gaseous GaMe2(OCH2CF3)⁺ (doublet, cation of: dimethyl(2,2,2-trifluoroethoxo)gallium) was studied in ωB97X-D3(BJ), where its shortest distance from the central gallium atom to a ligand carbon atom equals 1.932 Å, its longest Ga(center)–C(ligand) distance equals 2.252 Å, its Ga-O internuclear distance equals 1.767 Å, its angle between two Ga–C bonds equals 105 deg, its minimum bond angle θ(C–Ga–O) equals 101 deg and its maximum bond angle θ(C-Ga-O) equals 149 deg.
gaseous GaMe2(OMe)⁻ (doublet, anion of: methoxodimethylgallium) was studied in ωB97X-D3(BJ) (remark: the ion is at best metastable), where its shortest distance from the central gallium atom to a ligand carbon atom equals 2.022 Å, its longest Ga(center)–C(ligand) distance equals 2.035 Å, its Ga-O internuclear distance equals 1.895 Å, its angle between two Ga–C bonds equals 114 deg, its minimum bond angle θ(C–Ga–O) equals 104 deg and its maximum bond angle θ(C-Ga-O) equals 108 deg.
gaseous GaMe(iBu) (name: isobutyl(methyl)gallium) was studied in ωB97X-D3(BJ), where its shortest distance from the central gallium atom to a ligand carbon atom equals 1.995 Å, its longest Ga(center)–C(ligand) distance equals 2.002 Å and its angle between two Ga–C bonds equals 118 deg.
Within ωB97X-D3(BJ), gaseous GaMe2(NH3)⁻ (singlet, in loosely held pieces, anion of: amminedimethylgallium) is found to have a closest Ga-C distance of 2.096 Å and a Ga-N internuclear distance of 3.164 Å.
gaseous [Ga(CF3)3]2 was studied in PBE0-D3(BJ), where its min. d(Ga-C) (central atom–ligand) equals 2.009 Å, its upper end of the range of central Ga to ligand C distances equals 2.042 Å, its IAO partial charge of the central Ga atom equals 0.71 e, its Bader partial charge on the Ga centre equals 1.44 e and its intramolecular distance between the two central atoms equals 4.073 Å.
gaseous GaMe3(OMe2)⁺ (doublet, cation of: (dimethyl ether)trimethylgallium) was studied in ωB97X-D3(BJ), where its shortest distance from the central gallium atom to a ligand carbon atom equals 1.941 Å, its longest Ga(center)–C(ligand) distance equals 2.407 Å, its Ga-O internuclear distance equals 2.020 Å, its C-Ga-C bond angle (min.) equals 99 deg, its widest angle at gallium between two Ga–C bonds equals 142 deg and its minimum bond angle θ(C–Ga–O) equals 94 deg.
Within ωB97X-D3(BJ), gaseous GaMe2(OH)⁺ (doublet, cation of: hydroxodimethylgallium) is found to have a shortest distance from the central gallium atom to a ligand carbon atom of 1.931 Å, a longest Ga(center)–C(ligand) distance of 2.291 Å, a Ga-O internuclear distance of 1.729 Å, an angle between two Ga–C bonds of 105 deg, a minimum bond angle θ(C–Ga–O) of 96 deg and a maximum bond angle θ(C-Ga-O) of 159 deg.
gaseous Ga(C5Me5)Me2 (name: dimethyl(pentamethylcyclopentadienyl)gallium) was studied in ωB97X-D3(BJ), where its shortest distance from the central gallium atom to a ligand carbon atom equals 1.966 Å, its longest Ga(center)–C(ligand) distance equals 3.033 Å, its angle between two Ga–C bonds equals 123 deg, its smallest C-Ga-C5Me5 angle equals 97 degrees and its largest C-Ga-C5Me5 angle equals 140 degrees.
Within PBE0-D3(BJ), gaseous [Ga(nPr)3]2 is found to have a min. d(Ga-C) (central atom–ligand) of 1.973 Å, an upper end of the range of central Ga to ligand C distances of 2.298 Å, an IAO partial charge of the central Ga atom of 0.75 e, a Bader partial charge on the Ga centre of 1.28 e and an intramolecular distance between the two central atoms of 2.556 Å.
Within ωB97X-D3(BJ), gaseous GaMe(tBu)⁻ (singlet, anion of: (tert-butyl)(methyl)gallium) is found to have a shortest distance from the central gallium atom to a ligand carbon atom of 2.093 Å, a longest Ga(center)–C(ligand) distance of 2.128 Å and an angle between two Ga–C bonds of 98 deg.
Within PBE0-D3(BJ), gaseous GaEt3(C2H4) is found to have a min. d(Ga-C) (central atom–ligand) of 1.988 Å, an upper end of the range of central Ga to ligand C distances of 2.774 Å, an IAO partial charge of the central Ga atom of 0.80 e and a Bader partial charge on the Ga centre of 1.28 e.
Within ωB97X-D3(BJ), gaseous Ga(allyl)3 (name: tris(allyl)gallium) is found to have a shortest distance from the central gallium atom to a ligand carbon atom of 1.981 Å, a longest Ga(center)–C(ligand) distance of 3.890 Å, a smallest allyl-Ga-allyl angle of 89 degrees and a largest allyl-Ga-allyl angle of 140 degrees.